Computed values

Compound, Functional, Remark, Result
substitutional N at the O site in low-density amorphous InGaZnO4 (ρ = 4.75 g/cm³), DD-PBE0, "a learned potential made the glass; not checked against measurements, and a related check on crystals missed; a single hole may be bound too weakly", SD of the (+1/0) CTL over sites 0.46 eV; SD of the (0/-1) CTL over sites 0.30 eV; SD over sites of the (+1/0) CTL above the VBM 0.47 eV; SD over sites of the (0/-1) CTL above the VBM 0.39 eV
nitrogen incorporated in place of oxygen in an amorphous In-Zn-O network (In-to-Zn ratio of 1 to 5), HSE06 hybrid DFT, "a learned potential made the glass; not checked against measurements, and a related check on crystals missed", SD of the (+1/-1) CTL over sites 0.20 eV; SD over sites of the (+1/-1) CTL above the VBM 0.22 eV
O vacancy occupied by a single H atom in amorphous In-Ga-Zn-O (In:Ga:Zn = 1:1:2), HISS, "a learned potential made the glass; not checked against measurements; some of its traps are shallow in r2SCAN, and may ionise in a larger cell", "SD of the (+1/-1) CTL over sites 0.29 eV; site-to-site standard deviation of the +1/-1 thermodynamic transition level, allowing any energy-lowering hop in each charge state 0.31 eV"
a-In2O3:H_i, DD-PBE0, a learned potential made the glass; not checked against measurements, standard deviation over sites of the (+1/-1) transition level (only hydride configurations counted for charge -1) 0.17 eV
substitutional nitrogen impurity (N_O) in amorphous In-Ga-Zn-O of composition In:Ga:Zn = 2:1:1, HSE06 hybrid DFT, "a learned potential made the glass; not checked against measurements, and a related check on crystals missed", SD of the (+1/-1) CTL over sites 0.24 eV; SD over sites of the (+1/-1) CTL above the VBM 0.25 eV
interstitial H in amorphous In-Ga-Zn oxide (In:Ga:Zn = 5:1:3), HSE06 hybrid DFT, "a learned potential made the glass; not checked against measurements; the RPA puts such levels lower in energy; some of its traps are shallow in r2SCAN, and may ionise in a larger cell", "SD of the (+1/-1) CTL over sites 0.19 eV; site-to-site standard deviation of the +1/-1 thermodynamic transition level, allowing any energy-lowering hop in each charge state 0.21 eV"
interstitial O in amorphous In-Ga-Zn oxide (In:Ga:Zn = 5:1:6), HSE06 hybrid DFT, "a learned potential made the glass; not checked against measurements, and a related check on crystals missed", SD of the (0/-2) CTL over sites 0.17 eV; SD over sites of the (0/-2) CTL above the VBM 0.16 eV
an O vacancy in amorphous In-Ga oxide (In:Ga = 3:1), HSE06 hybrid DFT, "a learned potential made the glass; not checked against measurements; the RPA puts such levels lower in energy; leaves out sites that trap nothing; some of its traps are shallow in r2SCAN, and may ionise in a larger cell", "SD of the (+2/0) CTL over sites 0.32 eV; site-to-site standard deviation of the +2/0 thermodynamic transition level, allowing any energy-lowering hop in each charge state 0.35 eV; σ_sites of the +2/0 transition level, both charges at a single site 0.29 eV"
interstitial H in amorphous In-Ga-Zn oxide (In:Ga:Zn = 3:1:2), r2SCAN meta-GGA, a learned potential made the glass; not checked against measurements; the RPA puts such levels lower in energy, standard deviation over sites of the (+1/-1) transition level (only hydride configurations counted for charge -1) 0.22 eV
substitutional nitrogen impurity (N_O) in amorphous In-Ga-Zn-O of composition In:Ga:Zn = 2:1:3, HISS, "a learned potential made the glass; not checked against measurements, and a related check on crystals missed; a single hole may be bound too weakly", SD of the (+1/0) CTL over sites 0.34 eV; SD of the (0/-1) CTL over sites 0.50 eV; SD over sites of the (+1/0) CTL above the VBM 0.33 eV; SD over sites of the (0/-1) CTL above the VBM 0.48 eV
substitutional fluorine impurity (F_O) in amorphous In-Ga-Zn-O of composition In:Ga:Zn = 4:2:3, r2SCAN meta-GGA, "a learned potential made the glass; not checked against measurements; some of its traps are shallow in r2SCAN, and may ionise in a larger cell", SD of the (+1/-1) CTL over sites 0.18 eV
F on O's site in amorphous In-Ga-Zn oxide (In:Ga:Zn = 1:2:1), DD-PBE0, "a learned potential made the glass; not checked against measurements; some of its traps are shallow in r2SCAN, and may ionise in a larger cell", SD of the (+1/-1) CTL over sites 0.23 eV
an O vacancy holding two H in amorphous In-Ga-Zn oxide (In:Ga:Zn = 2:1:2), HSE06 hybrid DFT, a learned potential made the glass; not checked against measurements; the RPA puts such levels lower in energy, "SD of the (+2/0) CTL over sites 0.10 eV; site-to-site standard deviation of the +2/0 thermodynamic transition level, allowing any energy-lowering hop in each charge state 0.16 eV"
"H_i defect in amorphous In-Ga-Zn oxide, cation ratio In:Ga:Zn = 1:1:4", HISS, a learned potential made the glass; not checked against measurements, standard deviation over sites of the (+1/-1) transition level (only hydride configurations counted for charge -1) 0.18 eV
interstitial H in non-crystalline In-Ga oxide of metal ratio In:Ga = 1:5, HSE06 hybrid DFT, "a learned potential made the glass; not checked against measurements; the RPA puts such levels lower in energy; some of its traps are shallow in r2SCAN, and may ionise in a larger cell", "SD of the (+1/-1) CTL over sites 0.23 eV; site-to-site standard deviation of the +1/-1 thermodynamic transition level, allowing any energy-lowering hop in each charge state 0.25 eV"
substitutional fluorine impurity (F_O) in amorphous In-Ga-Zn-O of composition In:Ga:Zn = 1:3:2, HSE06 hybrid DFT, "a learned potential made the glass; not checked against measurements; some of its traps are shallow in r2SCAN, and may ionise in a larger cell", SD of the (+1/-1) CTL over sites 0.17 eV
interstitial H in non-crystalline In-Ga oxide of metal ratio In:Ga = 2:1, DD-PBE0, a learned potential made the glass; not checked against measurements, standard deviation over sites of the (+1/-1) transition level (only hydride configurations counted for charge -1) 0.21 eV
substitutional chlorine impurity (Cl_O) in amorphous In-Ga-Zn-O of composition In:Ga:Zn = 3:1:1, HSE06 (relaxed in HSE06), "a learned potential made the glass; not checked against measurements; some sites trap no further electrons; some of its traps are shallow in r2SCAN, and may ionise in a larger cell", SD of the (+1/-1) CTL over sites 0.36 eV